{"compound": "Rb4OBr2", "space_group": "I4/mmm", "method": "hybrid DFT (HSE06)", "theoretical minimum vertical gap between the valence and conduction bands [eV]": 1.71, "bandgap calculated with spin–orbit coupling (SOC) [eV]": 1.71}